r²SCAN gives Zn-doped BAs (F-43m, 6.25% of B sites substituted, 2.3×10²¹ cm⁻³) (periodically doped with neutral impurities, r2SCAN cell parameters from before doping) (remark: not checked against measurements) a mean stress-free linear lattice strain of 1.060 %, a ratio of linear lattice strain to dopant concentration, ε/N of 4.64 Å3 and a calculated lattice-strain component of ΔE_g upon doping of 0.033 eV.
r²SCAN gives rhombohedral (R3m) InGaZnO4 in which 6.25% of the Zn is replaced by La ([La] = 7.7×10²⁰ cm⁻³) (neutral impurities arranged periodically in a crystal with distinct Ga and Zn layers, at the pure host's r2SCAN lattice constants) (remark: not checked against measurements) a mean stress-free linear lattice strain of 0.494 %, a Δc/c upon cell relaxation of 0.981 %, a fractional change in lattice spacing normal to c if the supercell were relaxed of 0.250 %, a ratio of linear lattice strain to dopant concentration, ε/N of 6.44 Å3 and a calculated lattice-strain component of ΔE_g upon doping of -0.069 eV.
r²SCAN gives InSb (space group F-43m) doped with 9.0×10²⁰ cm⁻³ Mg occupying 6.25% of the In sublattice (periodic impurities in the neutral charge state, lattice vectors from r2SCAN+rVV10 before doping) (remark: not checked against measurements) a mean stress-free linear lattice strain of -0.137 %, a ratio of linear lattice strain to dopant concentration, ε/N of -1.52 Å3 and a calculated lattice-strain component of ΔE_g upon doping of 0.025 eV.
r²SCAN predicts that α-Ga2O3 (R-3c) with Al on 6.25% of the Ga sites (2.6×10²¹ cm⁻³) (periodic array of neutral dopants, at the undoped r2SCAN lattice) (remark: not checked against measurements) has a mean stress-free linear lattice strain of -0.263 %, a Δc/c upon cell relaxation of -0.209 %, a fractional change in lattice spacing normal to c if the supercell were relaxed of -0.291 %, a ratio of linear lattice strain to dopant concentration, ε/N of -1.02 Å3 and a calculated lattice-strain component of ΔE_g upon doping of 0.090 eV.
r²SCAN gives cubic ZnS (F-43m) doped with Ga on 6.25% of the Zn sites (1.6×10²¹ cm⁻³) (periodically doped with neutral impurities, r2SCAN cell parameters from before doping) (remark: not checked against measurements) a mean stress-free linear lattice strain of 0.505 %, a ratio of linear lattice strain to dopant concentration, ε/N of 3.17 Å3 and a calculated lattice-strain component of ΔE_g upon doping of -0.070 eV.
r²SCAN predicts that wurtzite CdSe (P63mc) with I on 2.78% of the Se sites (4.9×10²⁰ cm⁻³) (periodic array of neutral dopants, at the undoped r2SCAN+rVV10 lattice) (remark: not checked against measurements) has a mean stress-free linear lattice strain of 0.420 %, a Δc/c upon cell relaxation of 0.534 %, a fractional change in lattice spacing normal to c if the supercell were relaxed of 0.362 %, a ratio of linear lattice strain to dopant concentration, ε/N of 8.58 Å3 and a calculated lattice-strain component of ΔE_g upon doping of -0.033 eV.
r²SCAN gives Tl-doped 3C-SiC (F-43m, 7.6×10²⁰ cm⁻³, 1.56% of Si sites substituted) (periodically doped with neutral impurities, r2SCAN cell parameters from before doping) (remark: not checked against measurements) a mean stress-free linear lattice strain of 0.308 %, a ratio of linear lattice strain to dopant concentration, ε/N of 4.08 Å3 and a calculated lattice-strain component of ΔE_g upon doping of 0.006 eV.
r²SCAN predicts that I-doped wurtzite CdS (P6₃mc) with I on 1.39% of the S sites (2.8×10²⁰ cm⁻³) (periodic impurities in the neutral charge state, lattice vectors from r2SCAN+rVV10 before doping) (remark: not checked against measurements) has a mean stress-free linear lattice strain of 0.256 %, a Δc/c upon cell relaxation of 0.331 %, a fractional change in lattice spacing normal to c if the supercell were relaxed of 0.219 %, a ratio of linear lattice strain to dopant concentration, ε/N of 9.24 Å3 and a calculated lattice-strain component of ΔE_g upon doping of -0.021 eV.
r²SCAN predicts that heavily doped Si (Fd-3m) with Mg substituting for 1.56% of the host atoms (7.7×10²⁰ cm⁻³) (periodically doped with neutral impurities, r2SCAN cell parameters from before doping) has a mean stress-free linear lattice strain of 0.292 % and a ratio of linear lattice strain to dopant concentration, ε/N of 3.77 Å3.
r²SCAN gives Te-doped AlN (P63mc, 2.78% of N sites substituted, 1.3×10²¹ cm⁻³) (periodic array of neutral dopants, at the undoped r2SCAN lattice, site symmetry m) (remark: not checked against measurements) a mean stress-free linear lattice strain of 1.112 %, a Δc/c upon cell relaxation of 1.221 %, a fractional change in lattice spacing normal to c if the supercell were relaxed of 1.058 %, a ratio of linear lattice strain to dopant concentration, ε/N of 8.33 Å3 and a calculated lattice-strain component of ΔE_g upon doping of -0.297 eV.
r²SCAN predicts that BAs (space group F-43m) doped with 5.7×10²⁰ cm⁻³ Ge occupying 1.56% of the B sublattice (periodically doped with neutral impurities, r2SCAN cell parameters from before doping) (remark: not checked against measurements) has a mean stress-free linear lattice strain of 0.295 %, a ratio of linear lattice strain to dopant concentration, ε/N of 5.17 Å3 and a calculated lattice-strain component of ΔE_g upon doping of 0.009 eV.
r²SCAN predicts that Ge-doped Zn2SnO4 (P4122) with 6.25% of the Sn sites substituted (7.7×10²⁰ cm⁻³) (periodically doped with neutral impurities, r2SCAN cell parameters from before doping) (remark: not checked against measurements) has a mean stress-free linear lattice strain of -0.216 %, a Δc/c upon cell relaxation of -0.229 %, a fractional change in lattice spacing normal to c if the supercell were relaxed of -0.209 %, a ratio of linear lattice strain to dopant concentration, ε/N of -2.80 Å3 and a calculated lattice-strain component of ΔE_g upon doping of 0.027 eV.
r²SCAN gives Y-doped GaN (P63mc, 1.39% of Ga sites substituted, 6.1×10²⁰ cm⁻³) (periodically doped with neutral impurities, r2SCAN cell parameters from before doping) (remark: not checked against measurements) a mean stress-free linear lattice strain of 0.229 %, a Δc/c upon cell relaxation of 0.156 %, a fractional change in lattice spacing normal to c if the supercell were relaxed of 0.265 %, a ratio of linear lattice strain to dopant concentration, ε/N of 3.75 Å3 and a calculated lattice-strain component of ΔE_g upon doping of -0.042 eV.
r²SCAN predicts that GaSb (F-43m) with Sn on 3.12% of the Ga sites (5.5×10²⁰ cm⁻³) (periodic array of neutral dopants, at the undoped r2SCAN+rVV10 lattice) (remark: rough, as the carriers share unlike valleys) has a mean stress-free linear lattice strain of 0.377 % and a ratio of linear lattice strain to dopant concentration, ε/N of 6.87 Å3.
r²SCAN gives ZnSe (F-43m) with Ga on 1.56% of the Zn sites (3.4×10²⁰ cm⁻³) (periodic array of neutral dopants, at the undoped r2SCAN lattice) (remark: not checked against measurements) a mean stress-free linear lattice strain of 0.140 %, a ratio of linear lattice strain to dopant concentration, ε/N of 4.07 Å3 and a calculated lattice-strain component of ΔE_g upon doping of -0.018 eV.
r²SCAN+rVV10 gives γ-InSe (R3m) doped with Sn on 3.12% of the In sites (5.3×10²⁰ cm⁻³) (bulk layered crystal, periodic array of neutral dopants, site beside 3 Se and 1 In (in its layer's upper half, along z), at the undoped r2SCAN+rVV10 lattice, site symmetry m) (remark: not checked against measurements; another form is close in energy, and other methods may prefer it) a mean stress-free linear lattice strain of 0.094 %, a Δc/c upon cell relaxation of 0.210 %, a fractional change in lattice spacing normal to c if the supercell were relaxed of 0.036 %, a ratio of linear lattice strain to dopant concentration, ε/N of 1.77 Å3 and a calculated lattice-strain component of ΔE_g upon doping of 0.006 eV.